Calculated properties

the gas-phase dissociative electron attachment e⁻ + MoMe(CO) → MoMe⁻ + CO by B2GP-PLYP-D3(BJ)//ωB97X-D3(BJ) (remark: not checked against measurements; spin-contaminated) => thermochemical threshold at 0 K 0.53 eV
the gas-phase reaction AlHF2 → AlHF + F by RPBE//PBE0-D3(BJ) (remark: not checked against measurements) => heat of reaction, ΔH, at 298 K 623.4 kJ/mol
gas-phase reaction AlH2(hfac) → AlH2 + hfac, hfac: hexafluoroacetylacetonate by a collision-limit estimate on CCSD(T)//PBE0-D3(BJ) with Lindemann falloff (remark: not checked against measurements) => log10(k_max / s⁻¹) at 300 °C in 100 Pa N2, with k_max an upper bound on the rate constant -31.9
silicon monovacancy near the interface of Si3N4 with the (001) face of silicon, Δz = 9.3 Å into Si from interface 2, site with coordination 4 (all Si) by HISS (remark: one site in one model; a nearby site is lower; a lower state of another sort isn't counted; the same calculation in HSE06 missed its lab check) => (+2/+1) charge transition level above the Si VBM 0.11 eV, (+1/0) charge transition level above the Si VBM 0.51 eV
alpha-Al2O3, point defect Zr_{Al}, charge 0, spin 1/2, about C1 symmetry, nucleus: Al with 6 O at 1.84 to 1.97 Å, 3.57 Å from the atom with the most spin by HSE06 (remark: the sign means little, as η is near 1) => ²⁷Al quadrupolar coupling constant 2.55 MHz, asymmetry parameter of the electric-field-gradient (EFG) tensor 0.94
O vacancy near the amorphous Al2O3/amorphous SiO2 interface, mixed Al/Si coordination (1 Al, 1 Si), 1.4 Å inside a-SiO2 from interface 2 by HSE06 (remark: one site in one model) => net spin magnetic moment in charge state +2 0.00 Bohr magnetons, minimum Si-Al distance across the vacancy (q = +2) 4.29 Å
Cu2O(100) model of the Cu native oxide, with 5.6 bridging OH sites per nm², reaction HfCl4 → HfCl3* + Cl* at a full inhibitor layer of 3-hexyne (bound by hexyne + H* → C6H11*; 2.8 per nm²), less one molecule per cell,, 1.43 nm² periodic slab model by r2SCAN+rVV10 (remark: not checked against measurements; from a constrained structure, not a true saddle) => E_TS − E(separated reactants) -1.36 eV, E_TS − E_IS, with the adsorbed state as initial state (IS) 0.07 eV, change in transition-state energy on inhibition, inhibited minus uninhibited, most favourable site on each surface -0.13 eV
rhombohedral AlF3, point defect As_{F}, optimal growth conditions for doping, As at 0 eV and F at -4.75 eV on a chemical-potential scale where the pure elements are 0 by r2SCAN with HSE06 band edges (remark: not converged with the cell's size; not checked against measurements) => formation energy E_f of the defect with charge +1 for a Fermi level at the top of the valence band -0.18 eV, formation energy E_f of the defect with charge 0 for a Fermi level at the top of the valence band 5.27 eV, formation energy E_f of the defect with charge -1 for a Fermi level at the top of the valence band 12.66 eV, formation energy E_f of the defect with charge -2 for a Fermi level at the top of the valence band 21.96 eV, formation energy for E_F in the middle of the band gap 5.08 eV
amorphous Si3N4 with 4.3 F and 4.3 NH per nm², reaction Ru(tmm)(CO)3 → Ru(tmm)(CO)2* + CO (Ru(tmm)(CO)3 = tricarbonyl(trimethylenemethane)ruthenium), 1.16 nm² cell by r2SCAN+rVV10 (remark: this method missed its lab check on barriers; its edge-sharing tetrahedra may be unusually reactive; one patch of a glass that a learned potential made; the slab has a lower form) => E_TS − E_IS, with the adsorbed state as initial state (IS) 1.88 eV, E_TS − E(separated reactants) 1.21 eV
4H-SiC, point defect In_{C}, 4H, C(h) site, charge state +1, 2 unpaired electrons, free-carrier scattering neglected, directionally averaged by PBEsol (partly with r2SCAN force constants) + T-matrix and Boltzmann transport (remark: the same calculation in r2SCAN missed its lab check on dopants that give free carriers; the defect's scattering is probably a little low; leaves out scattering by the defect's spin or reorientation; from a small supercell, whose images affect the defect strongly; sensitive to a small gap between the defect's levels) => defect concentration at which κ_latt(300 K) is 10% below its defect-free value 1.6e+18 cm⁻³, defect concentration at which κ_latt(300 K) is 50% below its defect-free value 2.4e+19 cm⁻³
amorphous HfO2 with 6.7 OH per 100 Å² of surface, reaction O-H* + Zr(NMe2)4 → O-Zr(NMe2)3* + HNMe2 (Zr(NMe2)4 = tetrakis(dimethylamido)zirconium), cell footprint 1.19 nm², gas pressure set to 10 Pa by transition-state theory on ωB97M-V//r2SCAN+rVV10 (remark: r2SCAN+rVV10 missed its lab check on sticking probabilities; an upper limit; no saddle was found; one patch of a glass that a learned potential made; with estimated vibrations) => base-10 logarithm of the reactive sticking coefficient, 250 °C 0.0
SiO2 on Si0.75Ge0.25(110) strained to Si, Si dangling bond (backed by three Si, a centre of the Pb family) near the interface, 0.8 Å into the Si0.75Ge0.25 from interface 2 by HSE06 (remark: one site in one model; one charge is only metastable; this method failed its lab check on Si and SiC) => E(+1/0) − E_V, with E_V of Si0.75Ge0.25 -0.04 eV
gas-phase dissociative ionization e⁻ + Hf(NMe2)(OEt) → Hf(OEt) + NMe2⁺ + 2 e⁻ by ωB97M-V//ωB97X-D3(BJ) (remark: not checked against measurements; a ground state's spin is unsure; the ion is taken intact, though it has a lower isomer) => thermochemical threshold at 0 K 12.64 eV
Pca2_1 ZrO2 (100) slab in vacuum (6 cation layers), top and bottom surfaces each with 2 adsorbed HF per 26 Å² cell, polar direction c by r2SCAN+rVV10 (remark: not checked against measurements) => average bond length in cation layer 1 from the surface (averaged over both surfaces) 2.123 Å, average bond length in cation layer 2 from the surface (averaged over both surfaces) 2.149 Å, average bond length in cation layer 3 from the surface (averaged over both surfaces) 2.149 Å
low-density a-InGaZnO4 (ρ = 5.24 g/cm³), O atom (bonded to 3 In and 1 Ga at 1.93 to 2.33 Å), defect-free, melt-quenched sample 5 by HSE06 on r2SCAN geometries (remark: such values missed their lab check; a learned potential made the glass) => ¹⁷O quadrupolar coupling constant C_Q -2.34 MHz
Al in No. 225, point defect Se_{Al} by LAK + defect scattering theory => residual resistivity increase per at.% of defects, dilute limit 3.89 μΩ cm per at.%